DFT results

r²SCAN run on indium gallium oxide (amorphous, 3 In per 1 Ga), O atom (bonded to 1 In and 2 Ga; 3.43 Å from the defect) at interstitial H (charge +1; as a hydroxyl; nearest metals In at 2.4 Å, Ga at 2.7 Å, In at 2.7 Å, In at 2.8 Å and In at 2.9 Å) (remark: not checked against measurements; a learned potential made the glass; without the cell's charged background, about 0.2 eV higher per unit of positive charge; with the core hole its sign may differ) finished: initial-state chemical shift of the O 1s binding energy from its mean in the defect-free film = 0.52 eV, defect-induced initial-state shift in the O 1s binding energy of the same atom = 0.16 eV
r²SCAN run on CuAu₃ (Pm3̄m) (remark: not checked against measurements) finished: Cu s-orbital share of the PDOS at E_F = 7 %, PDOS_Cu-p(E_F)/ΣPDOS(E_F) = 6 %, Cu d contribution to the projected density of states at the Fermi level = 8 %, Au s-orbital share of the PDOS at E_F = 34 %, PDOS_Au-p(E_F)/ΣPDOS(E_F) = 16 %, Au d contribution to the projected density of states at the Fermi level = 30 %
HSE06 on r2SCAN geometries run on gallium zinc oxide (amorphous, 1 Ga per 2 Zn), Zn atom (bonded to 5 O; to 4 O without the defect; 2.55 Å from the defect) at interstitial H (charge +1; as a hydroxyl; nearest metals Zn at 2.5 Å, Zn at 2.5 Å, Zn at 2.7 Å, Zn at 2.9 Å and Zn at 3.2 Å) (remark: such values missed their lab check; a learned potential made the glass; includes a lasting rearrangement of the glass) finished: electric quadrupole interaction constant C_Q(⁶⁷Zn) = -19.3 MHz
DFT-LDA run on wurtzite ZnO alloyed with Li and Al at 4.17% and 4.17% of the cation sites, respectively, fully relaxed, single Zn₄₄Li₂Al₂O₄₈ SQS (remark: not checked against measurements) finished: unit-cell dimension a = 3.177 Å, c lattice parameter = 5.130 Å
ωB97M-V with measured sublimation enthalpies and rev-vdW-DF2's formation energy of the solid run on the reaction 2 Rh(acac)3(g) + 9 Al(N(CH3)2)3(g) + 15/2 H2(g) → Rh2Al9(s) + 6 CH3CHCH2(g) + 27 CH3NCH2(g) + 6 C2H4(g) + 12 H2O(g), acac: acetylacetonate (remark: this method missed its lab check) finished: reaction enthalpy at 298 K = 29.04 eV
CCSD(T)//PBE0-D3(BJ) run on gas-phase reaction ScCl2(OEt) → ScCl2 + OEt (remark: not checked against measurements) finished: bond dissociation enthalpy at 298 K = 506.2 kJ/mol
transition-state theory on rev-vdW-DF2//r2SCAN+rVV10 run on bare (110) face of tungsten, reaction Mo(NMe2)4 → Mo(NMe2)3* + NMe2* (Mo(NMe2)4 = tetrakis(dimethylamido)molybdenum), lateral cell area 1.13 nm², under 10 Pa of gas (remark: this method missed its lab check on sticking probabilities; a higher saddle may lie on the way; a lower, reacted state exists; other bonds change too) finished: common logarithm of the rate coefficient for the reverse process (per second) at 250 °C = 4.0, log10 of the reactive sticking coefficient at 250 °C = 0.0
GGA-PBEsol run on Cl in place of C in a stack of (001) monoclinic HfO₂ between (001) Ti₃AlC electrodes, electrode site coordinated to 6 Ti, 0.8 Å in from interface 1, density per area 7.5×10¹³ cm⁻² (remark: one site in one model; the defect moves or rebonds away from this site; includes a wider rearrangement of the stack; the oxide holds a little charge at the Fermi level; only its sign was checked against measurements) finished: change in n-type Schottky barrier height, ΔSBH_n (positive with rising EWF) = 0.01 eV